formula & space group & method & result \\
\hline
Tl2Al2O(PO4)2 & #2 & r²SCAN & field gradient Vzz (P) -3.13 ×10²¹ V/m²; field gradient's asymmetry (P) 0.24 \\
potassium cobalt bromide K2CoBr6 & #166 & r²SCAN+U+rVV10 & field gradient Vzz (K) 0.01 ×10²¹ V/m²; field gradient Vzz (Co) 10.6 ×10²¹ V/m²; field gradient's asymmetry (Co) 0.00; quadrupole coupling size (Co) 107 MHz; highest NQR line (Co) 23.0 MHz; field gradient Vzz (Br) 38.3 ×10²¹ V/m² \\
copper chromium fluoride CuCrF5 & #12 & r²SCAN+U & field gradient Vzz (Cu) -18.5 ×10²¹ V/m²; field gradient's asymmetry (Cu) 0.01; quadrupole coupling size (Cu) 98.5 MHz; highest NQR line (Cu) 49.2 MHz; field gradient Vzz (Cr) 1.09 ×10²¹ V/m²; field gradient's asymmetry (Cr) 0.24 \\
chromium molybdenum oxide Cr2MoO8 & #8 & r²SCAN+U+rVV10 & field gradient Vzz (Mo) 17.4 ×10²¹ V/m²; field gradient's asymmetry (Mo) 0.19; quadrupole coupling size (Mo) 9.24 MHz; highest NQR line (Mo) 2.75 MHz \\